First-principles data

Ge7Si25 [P1] by DFT-r2SCAN → effective e<sub>33</sub> along the optimum direction 0.01 C/m2, maximum longitudinal piezoelectric coefficient d<sub>33</sub>* 0.0 pC/N, max. piezo charge constant d (shear mode) 0.1 pC/N, magnitude of the hydrostatic piezoelectric coefficient d<sub>h</sub> 0.0 pC/N, effective g<sub>33</sub> along the optimum direction 0.3 mV m/N, maximum k_t² 0.0 %
Ag2MnGeS4 [I-4] by r²SCAN and HSE06 → effective e<sub>33</sub> along the optimum direction 0.32 C/m2, maximum longitudinal piezoelectric coefficient d<sub>33</sub>* 8.2 pC/N, max. piezo charge constant d (shear mode) 18.6 pC/N, magnitude of the hydrostatic piezoelectric coefficient d<sub>h</sub> 0.0 pC/N, effective g<sub>33</sub> along the optimum direction 105 mV m/N, maximum k_t² 1.5 %
La<sub>5</sub>Y<sub>3</sub>O<sub>12</sub> [#24] by DFT-r2SCAN → effective e<sub>33</sub> along the optimum direction 0.04 C/m2, maximum longitudinal piezoelectric coefficient d<sub>33</sub>* 0.4 pC/N, max. piezo charge constant d (shear mode) 1.1 pC/N, magnitude of the hydrostatic piezoelectric coefficient d<sub>h</sub> 0.0 pC/N, effective g<sub>33</sub> along the optimum direction 2.6 mV m/N, maximum k_t² 0.0 %
La<sub>2</sub>Mo<sub>2</sub>O<sub>9</sub> (LAMOX) [#1] by DFT-r2SCAN → effective e<sub>33</sub> along the optimum direction 1.25 C/m2, maximum longitudinal piezoelectric coefficient d<sub>33</sub>* 11.5 pC/N, max. piezo charge constant d (shear mode) 19.5 pC/N, magnitude of the hydrostatic piezoelectric coefficient d<sub>h</sub> 7.3 pC/N, effective g<sub>33</sub> along the optimum direction 53.5 mV m/N, maximum k_t² 4.1 %
CuAuGa2Te4 [I-4] by r²SCAN+rVV10 and r²SCAN → effective e<sub>33</sub> along the optimum direction 0.09 C/m2, maximum longitudinal piezoelectric coefficient d<sub>33</sub>* 1.5 pC/N, max. piezo charge constant d (shear mode) 3.8 pC/N, magnitude of the hydrostatic piezoelectric coefficient d<sub>h</sub> 0.0 pC/N, effective g<sub>33</sub> along the optimum direction 10.8 mV m/N, maximum k_t² 0.1 %
LiGaRh<sub>4</sub>O<sub>8</sub> [#216] by DFT-r2SCAN → effective e<sub>33</sub> along the optimum direction 0.05 C/m2, maximum longitudinal piezoelectric coefficient d<sub>33</sub>* 0.4 pC/N, max. piezo charge constant d (shear mode) 0.7 pC/N, magnitude of the hydrostatic piezoelectric coefficient d<sub>h</sub> 0.0 pC/N, effective g<sub>33</sub> along the optimum direction 4.3 mV m/N, maximum k_t² 0.0 %
zinc-blende ZnSe [F-43m] by DFT-r2SCAN → effective e<sub>33</sub> along the optimum direction 0.00 C/m2, maximum longitudinal piezoelectric coefficient d<sub>33</sub>* 0.0 pC/N, max. piezo charge constant d (shear mode) 0.1 pC/N, magnitude of the hydrostatic piezoelectric coefficient d<sub>h</sub> 0.0 pC/N, effective g<sub>33</sub> along the optimum direction 0.5 mV m/N, maximum k_t² 0.0 %
AgCuF<sub>6</sub> [#149] by r²SCAN and HSE06 → effective e<sub>33</sub> along the optimum direction 0.05 C/m2, maximum longitudinal piezoelectric coefficient d<sub>33</sub>* 0.9 pC/N, max. piezo charge constant d (shear mode) 1.9 pC/N, magnitude of the hydrostatic piezoelectric coefficient d<sub>h</sub> 0.0 pC/N, effective g<sub>33</sub> along the optimum direction 15.4 mV m/N, maximum k_t² 0.0 %
Ba<sub>2</sub>MoO<sub>3</sub>F<sub>4</sub> [#9] by DFT-r2SCAN → effective e<sub>33</sub> along the optimum direction 1.67 C/m2, maximum longitudinal piezoelectric coefficient d<sub>33</sub>* 21.5 pC/N, max. piezo charge constant d (shear mode) 29.9 pC/N, magnitude of the hydrostatic piezoelectric coefficient d<sub>h</sub> 3.4 pC/N, effective g<sub>33</sub> along the optimum direction 104 mV m/N, maximum k_t² 12.2 %
Ba<sub>2</sub>MgGe<sub>2</sub>O<sub>7</sub> [#113] by DFT-r2SCAN → effective e<sub>33</sub> along the optimum direction 0.08 C/m2, maximum longitudinal piezoelectric coefficient d<sub>33</sub>* 1.2 pC/N, max. piezo charge constant d (shear mode) 4.1 pC/N, magnitude of the hydrostatic piezoelectric coefficient d<sub>h</sub> 0.0 pC/N, effective g<sub>33</sub> along the optimum direction 15.3 mV m/N, maximum k_t² 0.1 %
Na<sub>2</sub>ZnSi<sub>3</sub>O<sub>8</sub> [#4] by DFT-r2SCAN → effective e<sub>33</sub> along the optimum direction 0.11 C/m2, maximum longitudinal piezoelectric coefficient d<sub>33</sub>* 1.5 pC/N, max. piezo charge constant d (shear mode) 3.5 pC/N, magnitude of the hydrostatic piezoelectric coefficient d<sub>h</sub> 1.1 pC/N, effective g<sub>33</sub> along the optimum direction 24.8 mV m/N, maximum k_t² 0.2 %
Ba<sub>2</sub>YScS<sub>5</sub> [#36] by r²SCAN+rVV10 and r²SCAN → effective e<sub>33</sub> along the optimum direction 0.29 C/m2, maximum longitudinal piezoelectric coefficient d<sub>33</sub>* 4.2 pC/N, max. piezo charge constant d (shear mode) 8.4 pC/N, magnitude of the hydrostatic piezoelectric coefficient d<sub>h</sub> 3.8 pC/N, effective g<sub>33</sub> along the optimum direction 35.7 mV m/N, maximum k_t² 0.8 %
BaTe<sub>3</sub> (barium tritelluride) [#113] by r²SCAN+rVV10 and r²SCAN → effective e<sub>33</sub> along the optimum direction 0.02 C/m2, maximum longitudinal piezoelectric coefficient d<sub>33</sub>* 0.2 pC/N, max. piezo charge constant d (shear mode) 2.9 pC/N, magnitude of the hydrostatic piezoelectric coefficient d<sub>h</sub> 0.0 pC/N, effective g<sub>33</sub> along the optimum direction 1.2 mV m/N, maximum k_t² 0.0 %
Ga<sub>2</sub>SbP [#122] by DFT-r2SCAN → effective e<sub>33</sub> along the optimum direction 0.26 C/m2, maximum longitudinal piezoelectric coefficient d<sub>33</sub>* 2.3 pC/N, max. piezo charge constant d (shear mode) 4.2 pC/N, magnitude of the hydrostatic piezoelectric coefficient d<sub>h</sub> 0.0 pC/N, effective g<sub>33</sub> along the optimum direction 18.7 mV m/N, maximum k_t² 0.4 %
LaVN<sub>3</sub> [#1] by DFT-r2SCAN → effective e<sub>33</sub> along the optimum direction 3.04 C/m2, maximum longitudinal piezoelectric coefficient d<sub>33</sub>* 26.5 pC/N, max. piezo charge constant d (shear mode) 35.6 pC/N, magnitude of the hydrostatic piezoelectric coefficient d<sub>h</sub> 20.5 pC/N, effective g<sub>33</sub> along the optimum direction 96.5 mV m/N, maximum k_t² 21.1 %
SrCaLaBiO<sub>6</sub> [#7] by DFT-r2SCAN → effective e<sub>33</sub> along the optimum direction 0.29 C/m2, maximum longitudinal piezoelectric coefficient d<sub>33</sub>* 2.4 pC/N, max. piezo charge constant d (shear mode) 3.9 pC/N, magnitude of the hydrostatic piezoelectric coefficient d<sub>h</sub> 1.4 pC/N, effective g<sub>33</sub> along the optimum direction 13.5 mV m/N, maximum k_t² 0.3 %
CrO(OH) [R3m] by r²SCAN+U+rVV10 and HSE06 → effective e<sub>33</sub> along the optimum direction 4.08 C/m2, maximum longitudinal piezoelectric coefficient d<sub>33</sub>* 16.9 pC/N, max. piezo charge constant d (shear mode) 11.4 pC/N, magnitude of the hydrostatic piezoelectric coefficient d<sub>h</sub> 18.8 pC/N, effective g<sub>33</sub> along the optimum direction 99.5 mV m/N, maximum k_t² 41.8 %
KLiN<sub>2</sub>H<sub>4</sub>S<sub>2</sub>O<sub>6</sub> [#4] by DFT-r2SCAN → effective e<sub>33</sub> along the optimum direction 0.17 C/m2, maximum longitudinal piezoelectric coefficient d<sub>33</sub>* 5.3 pC/N, max. piezo charge constant d (shear mode) 9.1 pC/N, magnitude of the hydrostatic piezoelectric coefficient d<sub>h</sub> 1.5 pC/N, effective g<sub>33</sub> along the optimum direction 119 mV m/N, maximum k_t² 1.4 %
SrCaZnBi<sub>2</sub> [#36] by r²SCAN+rVV10 and r²SCAN → effective e<sub>33</sub> along the optimum direction 0.81 C/m2, maximum longitudinal piezoelectric coefficient d<sub>33</sub>* 19.9 pC/N, max. piezo charge constant d (shear mode) 25.7 pC/N, magnitude of the hydrostatic piezoelectric coefficient d<sub>h</sub> 4.9 pC/N, effective g<sub>33</sub> along the optimum direction 83.8 mV m/N, maximum k_t² 5.3 %
Mg<sub>2</sub>Si<sub>2</sub>As<sub>3</sub>P [#5] by DFT-r2SCAN → effective e<sub>33</sub> along the optimum direction 0.17 C/m2, maximum longitudinal piezoelectric coefficient d<sub>33</sub>* 2.0 pC/N, max. piezo charge constant d (shear mode) 5.6 pC/N, magnitude of the hydrostatic piezoelectric coefficient d<sub>h</sub> 0.1 pC/N, effective g<sub>33</sub> along the optimum direction 21.5 mV m/N, maximum k_t² 0.2 %
CuAuAl<sub>2</sub>Te<sub>4</sub> [#82] by r²SCAN+rVV10 and r²SCAN → effective e<sub>33</sub> along the optimum direction 0.05 C/m2, maximum longitudinal piezoelectric coefficient d<sub>33</sub>* 0.9 pC/N, max. piezo charge constant d (shear mode) 2.5 pC/N, magnitude of the hydrostatic piezoelectric coefficient d<sub>h</sub> 0.0 pC/N, effective g<sub>33</sub> along the optimum direction 9.5 mV m/N, maximum k_t² 0.0 %